Simulation summary

crystal & symmetry & method & result \\
\hline
FeO$_3$ & C2/m & r²SCAN+U+rVV10 & 3d-projected electron count per Fe site in the occupied bands 5.7; iron 3d band centre (filled states only, valence band top at zero) -4.97 eV; 2p-projected electron count per O site in the occupied bands 4.5; oxygen 2p band centre (filled states only, valence band top at zero) -3.03 eV \\
Ag$_2$CaF$_6$ & P$\bar{1}$ & r²SCAN+rVV10 & 4d-projected electron count per Ag site in the occupied bands 9.3; silver 4d band centre (filled states only, valence band top at zero) -2.13 eV; 2p-projected electron count per F site in the occupied bands 5.7; fluorine 2p band centre (filled states only, valence band top at zero) -3.04 eV \\